First-principles data

α-Al2O3 (space group R-3c), C on Al's site next to Ca on Al's site, in its lowest form at each charge / HSE06 (remark: not checked against measurements) / formation energy change ΔE_form of the defect in charge state 0 for a -1.5% hydrostatic change in cell volume: 319 meV / formation energy change ΔE_form of the defect in charge state 0 for a +1.5% hydrostatic change in cell volume: -326 meV / ΔE_form (-2% biaxial strain, (001) plane, q = 0): 598 meV / ΔE_form (+2% biaxial strain, (001) plane, q = 0): -669 meV / ΔE_form (-1% strain, uniaxial stress ∥ [100], q = 0, most stable orientation): 69 meV / ΔE_form (+1% strain, uniaxial stress ∥ [100], q = 0, most stable orientation): -157 meV
diamond cubic Si (space group Fd-3m), Se on Si's site next to Te on Si's site, in its lowest form at each charge / HSE06 / variation in defect formation energy with Fermi level at the top of the valence band, charge state +1, isotropic volume change of -1.5%: 158 meV / variation in defect formation energy with Fermi level at the top of the valence band, charge state +1, isotropic volume change of +1.5%: -157 meV / E_f(ε) − E_f(0) for charge state q = +1 with E_F at the VBM, biaxial strain ε = -2% in the (001) plane, most favorable orientation: 285 meV / E_f(ε) − E_f(0) for charge state q = +1 with E_F at the VBM, biaxial strain ε = +2% in the (001) plane, most favorable orientation: -172 meV / formation energy at -1% strain under [110] uniaxial stress relative to the unstrained crystal, charge state +1, energetically most favourable orientation, Fermi level at the valence band maximum: 98 meV / formation energy at +1% strain under [110] uniaxial stress relative to the unstrained crystal, charge state +1, energetically most favourable orientation, Fermi level at the valence band maximum: -54 meV
wurtzite GaN, In(Ga)–V(N) center, lowest-energy configuration for each charge state / HSE06 (remark: not checked against measurements) / variation in defect formation energy with Fermi level at the top of the valence band, charge state +1, isotropic volume change of -1.5%: 83 meV / variation in defect formation energy with Fermi level at the top of the valence band, charge state +1, isotropic volume change of +1.5%: -91 meV / formation energy at -2% (001) biaxial strain relative to the unstrained crystal, charge state +1, Fermi level at the valence band maximum: 163 meV / formation energy at +2% (001) biaxial strain relative to the unstrained crystal, charge state +1, Fermi level at the valence band maximum: -94 meV / formation energy at -1% strain under [100] uniaxial stress relative to the unstrained crystal, charge state +1, energetically most favourable orientation, Fermi level at the valence band maximum: 57 meV / formation energy at +1% strain under [100] uniaxial stress relative to the unstrained crystal, charge state +1, energetically most favourable orientation, Fermi level at the valence band maximum: -24 meV
zinc-blende GaAs (space group F-43m), Si on As's site next to a vacancy of Ga, in its lowest form at each charge / HSE06 / variation in defect formation energy with Fermi level at the top of the valence band, charge state -2, isotropic volume change of -1.5%: -105 meV / variation in defect formation energy with Fermi level at the top of the valence band, charge state -2, isotropic volume change of +1.5%: 79 meV / E_f(ε) − E_f(0) for charge state q = -2 with E_F at the VBM, biaxial strain ε = +2% in the (001) plane, most favorable orientation: -202 meV / formation energy at -1% strain under [110] uniaxial stress relative to the unstrained crystal, charge state -2, energetically most favourable orientation, Fermi level at the valence band maximum: -206 meV / formation energy at +1% strain under [110] uniaxial stress relative to the unstrained crystal, charge state -2, energetically most favourable orientation, Fermi level at the valence band maximum: -72 meV
4H-SiC (space group No. 186), Cl(C)–N(C) center, lowest-energy configuration for each charge state / HSE06 (remark: not checked against measurements) / variation in defect formation energy with Fermi level at the top of the valence band, charge state +1, isotropic volume change of -1.5%: 270 meV / variation in defect formation energy with Fermi level at the top of the valence band, charge state +1, isotropic volume change of +1.5%: -267 meV / formation energy at -2% (001) biaxial strain relative to the unstrained crystal, charge state +1, Fermi level at the valence band maximum: 714 meV / formation energy at +2% (001) biaxial strain relative to the unstrained crystal, charge state +1, Fermi level at the valence band maximum: -623 meV / formation energy at -1% strain under [100] uniaxial stress relative to the unstrained crystal, charge state +1, energetically most favourable orientation, Fermi level at the valence band maximum: 121 meV / formation energy at +1% strain under [100] uniaxial stress relative to the unstrained crystal, charge state +1, energetically most favourable orientation, Fermi level at the valence band maximum: -231 meV
HfZrO4 (space group No. 7), F(O)–Ti(Hf) center, alloy with ordered site occupancies, energetically preferred defect structure taken separately for each charge / HSE06 (remark: the supercell may bias an open shell's anisotropy; not checked against measurements) / formation energy change ΔE_form of the defect in charge state 0 for a -1.5% hydrostatic change in cell volume: -27 meV / formation energy change ΔE_form of the defect in charge state 0 for a +1.5% hydrostatic change in cell volume: 13 meV / ΔE_form (-2% biaxial strain, (001) plane, q = 0): -106 meV / ΔE_form (+2% biaxial strain, (001) plane, q = 0): 4 meV / ΔE_f (q = 0) at -1% strain under uniaxial stress along [100]: -14 meV / ΔE_f (q = 0) at +1% strain under uniaxial stress along [100]: 5 meV
zinc-blende GaP (space group No. 216), point defect Sb(Ga), lowest-energy configuration for each charge state / HSE06 (remark: not checked against measurements) / variation in defect formation energy with Fermi level at the top of the valence band, charge state +2, isotropic volume change of -1.5%: 111 meV / variation in defect formation energy with Fermi level at the top of the valence band, charge state +2, isotropic volume change of +1.5%: -107 meV / formation energy at -2% (001) biaxial strain relative to the unstrained crystal, charge state +2, Fermi level at the valence band maximum: 328 meV / formation energy at +2% (001) biaxial strain relative to the unstrained crystal, charge state +2, Fermi level at the valence band maximum: 108 meV / ΔE_f (q = +2, E_F = E_VBM) at -1% strain under uniaxial stress along [110]: 161 meV / ΔE_f (q = +2, E_F = E_VBM) at +1% strain under uniaxial stress along [110]: 27 meV
monoclinic HfO2 (space group P21/c), Lu on Hf's site next to Si on Hf's site, in its lowest form at each charge / HSE06 (remark: not checked against measurements) / variation in defect formation energy with Fermi level at the top of the valence band, charge state -1, isotropic volume change of -1.5%: 109 meV / variation in defect formation energy with Fermi level at the top of the valence band, charge state -1, isotropic volume change of +1.5%: -98 meV / formation energy at -2% (001) biaxial strain relative to the unstrained crystal, charge state -1, Fermi level at the valence band maximum: 30 meV / formation energy at +2% (001) biaxial strain relative to the unstrained crystal, charge state -1, Fermi level at the valence band maximum: -154 meV / ΔE_f (q = -1, E_F = E_VBM) at -1% strain under uniaxial stress along [100]: 112 meV / ΔE_f (q = -1, E_F = E_VBM) at +1% strain under uniaxial stress along [100]: -119 meV
beta-Ga2O3, S(O)–V(O) center, lowest-energy configuration for each charge state / HSE06 (remark: the pair may not be bound; not checked against measurements) / variation in defect formation energy with Fermi level at the top of the valence band, charge state +4, isotropic volume change of -1.5%: 274 meV / variation in defect formation energy with Fermi level at the top of the valence band, charge state +4, isotropic volume change of +1.5%: -283 meV / formation energy at -2% (001) biaxial strain relative to the unstrained crystal, charge state +4, Fermi level at the valence band maximum: 175 meV / formation energy at +2% (001) biaxial strain relative to the unstrained crystal, charge state +4, Fermi level at the valence band maximum: 184 meV / ΔE_f (q = +4, E_F = E_VBM) at -1% strain under uniaxial stress along [100]: -57 meV / ΔE_f (q = +4, E_F = E_VBM) at +1% strain under uniaxial stress along [100]: 63 meV
alpha-quartz SiO2, Al(Si)–B(Si) center, lowest-energy configuration for each charge state / HSE06 (remark: the supercell may bias an open shell's anisotropy; not checked against measurements) / variation in defect formation energy with Fermi level at the top of the valence band, charge state -1, isotropic volume change of -1.5%: -5 meV / variation in defect formation energy with Fermi level at the top of the valence band, charge state -1, isotropic volume change of +1.5%: 0 meV / formation energy at -2% (001) biaxial strain relative to the unstrained crystal, charge state -1, Fermi level at the valence band maximum: -2 meV / formation energy at +2% (001) biaxial strain relative to the unstrained crystal, charge state -1, Fermi level at the valence band maximum: -31 meV / formation energy at -1% strain under [100] uniaxial stress relative to the unstrained crystal, charge state -1, energetically most favourable orientation, Fermi level at the valence band maximum: -30 meV / formation energy at +1% strain under [100] uniaxial stress relative to the unstrained crystal, charge state -1, energetically most favourable orientation, Fermi level at the valence band maximum: -48 meV
rock-salt MgO, Ga(Mg)–H(i) center, lowest-energy configuration for each charge state / HSE06 (remark: not checked against measurements) / formation energy change ΔE_form of the defect in charge state 0 for a -1.5% hydrostatic change in cell volume: 184 meV / formation energy change ΔE_form of the defect in charge state 0 for a +1.5% hydrostatic change in cell volume: -184 meV / strain-induced change in formation energy of the defect in charge state 0, most favourable orientation, (001) biaxial strain of -2%: 231 meV / ΔE_form (-1% strain, uniaxial stress ∥ [110], q = 0, most stable orientation): 50 meV / ΔE_form (+1% strain, uniaxial stress ∥ [110], q = 0, most stable orientation): -109 meV